Simulation summary

With r²SCAN+rVV10, we obtain for the reaction SiMe3(NMe2) → SiMe3* + NMe2* (dissociative adsorption) on Ru(0001)-(2×2)-O surface (0.25 ML, hcp sites) (1.01 nm² cell) a Bader net atomic charge on the reacting Ru atom, transition state of 0.37 e, a Bader net atomic charge on the reacting Si atom, transition state of 2.99 e and a Bader net atomic charge on the reacting N atom, transition state of -1.11 e.